Q: What does r2SCAN give for the (010) InGeTe3 surface [P21/m] (4.2-Å-thick slab)?
A: The DOS near E_F (about ±0.2 eV) is 0.259 states/eV per atom.

Q: What does PBEsol give for silver on the magnesium site in MgCd3S2Se2 [R3m] (on 1 of 4 sublattice sites) (remark: doubtful)?
A: The total magnetic moment per cell is 0.484 Bohr magnetons and the maximum spin magnetic moment on a single atom is 0.103 Bohr magnetons.

Task: estimate the HSE06 result for Ba substituting for Sr in Sr2CaPt7Si2 [C2/m] (1 in 6).
Answer: energy of substitution 0.30 eV

Q: What does PET-OMat-S (machine-learned potential) give for CuSbSe [P213]?
A: The heat of formation is -0.07 eV per atom.

Q: What does rVV10 give for a two-dimensional (2D) nanosheet of VTaCSe2 [P3m1] (2 monolayers)?
A: The energy of cleavage is 0.52 J/m2.

Q: What does HSE06 give for HfZr4NbN6 [P3m1]?
A: The DOS near E_F (about ±0.4 eV) is 0.287 states/eV per atom.

Task: estimate the PBEsol result for In2Al2PAs3 [Cmm2].
Answer: reciprocal of the direction-averaged inverse hole effective mass 0.148 m₀, arithmetic mean of the Voigt and Reuss shear moduli 33.68 GPa, polycrystalline Young's modulus (Hill) 86.52 GPa, Voigt-Reuss-Hill Poisson ratio ν_VRH 0.284, theoretical Vickers hardness (H_v, empirical model) 5.086 GPa and speed of sound (longitudinal, polycrystalline) 4.965 km/s

Q: What does HISS+SOC give for In6AlGaPtO8 [F-43m] (remark: doubtful)?
A: The reciprocal of the direction-averaged inverse hole effective mass is 1.617 m₀.

Q: What does PBEsol give for gold on the nickel site (site 1 of 3) in CoNi3CuAl5 [P4mm] (on 1 of 12 sublattice sites)?
A: The unit cell dimension a is 2.873 Å, the lattice constant c is 14.62 Å, the average distance from the dopant site to its 8 nearest neighbors is 2.602 Å and the ΔV/V (per-atom volumes) is 1.772 %.

Task: estimate the PBEsol result for a neutral Al vacancy (12-fold site) in NiCuAl4 [P-3m1] (24-atom cell, from the pure elements).
Answer: defect formation energy 1.33 eV

Q: What does r2SCAN give for silicon on the aluminum site (site 2 of 2) in Sc5Al3N8 [P4mm] (8.33% Si doping)?
A: The unit cell dimension a is 4.432 Å, the lattice constant c is 8.511 Å, the average distance from the dopant site to its 6 nearest neighbors is 2.113 Å and the ΔV/V (per-atom volumes) is 0.879 %.

Q: What does r²SCAN+SOC give for In2HfCl2Br4 [C2/m] (remark: doubtful: it includes the strain energy of another functional's geometry)?
A: The heat of formation is -1.47 eV per atom.

Task: estimate the r²SCANh result for NbV2Al [Fm-3m].
Answer: calculated maximum gap around the Fermi energy 1.321 eV, calculated HOMO-LUMO gap 1.321 eV and maximum spin magnetic moment on a single atom 2.395 Bohr magnetons

Task: estimate the PBEsol result for a neutral tellurium monovacancy (next to 2 V and 1 Zr) in a sheet of Zr2VTe6 (periodic cell with 27 atoms).
Answer: thickness d from the bottommost to the topmost atom 3.814 Å, mean radial shift ⟨Δr⟩ of the defect's first neighbours (negative if inward) 0.352 Å and maximum host-atom displacement 0.393 Å

Task: estimate the r2SCAN result for phosphorus on the oxygen site (site 3 of 3) in calciotantite (CaTa4O11) (on 1 of 22 sublattice sites).
Answer: total magnetic moment per cell 1 Bohr magnetons and maximum spin magnetic moment on a single atom 0.533 Bohr magnetons

Task: estimate the PET-MAD-S 1.6+D3(BJ) (machine-learned potential) result for the (100) Fr2NbSeBr5 surface [I4mm] (3.8-Å-thick slab).
Answer: γ_surf 0.25 J/m2